Q: What does HSE06 give for ZnIn₂SnP₄ (space group #38)?
A: The energy difference ΔE with respect to the I-42m ordered configuration is 29.20 meV atom⁻¹.

Q: What does PBEsol give for UCo₂Si₂ (space group #69) (biaxially strained by +3% in the (001) plane)?
A: The d_max from Si to its first coordination shell is 2.348 angstrom and the strain component in the direction normal to (001) is -3.341 %.

Task: estimate the GLLB-SC result for wurtz-kesterite Ag₂ZnSiS₄ (at p = 1.5 GPa).
Answer: average electron effective mass 0.23 m0

Task: estimate the HSE06+D3(BJ) result for O (space group C2/m) (at 6 GPa).
Answer: theoretical bandgap 1.53 eV

Task: estimate the MACE-MPA-0 (machine-learned potential) result for Ag₂LiSbTe₄ (space group #121) (remark: without LO-TO splitting).
Answer: highest Γ-point phonon frequency 287 1/cm

Task: estimate the mBJ result for Cs₂CaClI₃ (space group #71) (remark: doubtful).
Answer: hole effective mass (harmonic mean over directions) 2.304 m0

Task: estimate the WC result for Zr2Ti2CN3 (space group R3m) (+2.4% uniaxial strain along [0001]).
Answer: average DOS within approximately ±0.2 eV of the Fermi level 0.350 states/eV per atom

Q: What does rSCAN give for TlAu₂BiCl₆ (space group #148) (remark: doubtful: it includes the strain energy of another functional's geometry)?
A: The formation enthalpy is -0.70 eV per atom.

Q: What does PET-OMAD-S (machine-learned potential) give for CaMgMo₂N₆ (space group #1)?
A: The formation enthalpy is -0.63 eV per atom.

Q: What does PBEsol give for FeCoNi₅ (space group #44) (in the FeNi₅Pt lattice)?
A: The theoretical bandgap is 0.00 eV.

Task: estimate the PBEsol result for TiTaPt₂AlCu₃ (space group #25).
Answer: volume per atom 14.0 Å^3/atom

Q: What does r2SCAN+rVV10 give for Re3Se2Te4 (space group P-6m2)?
A: The mass per unit volume is 9.100 g/cm³, the mean nearest-neighbor separation is 2.636 angstrom, the cell length a is 3.535 angstrom, the cell parameter along the c axis is 20.69 angstrom and the average distance from the Re site to its 6 nearest neighbors is 2.637 angstrom.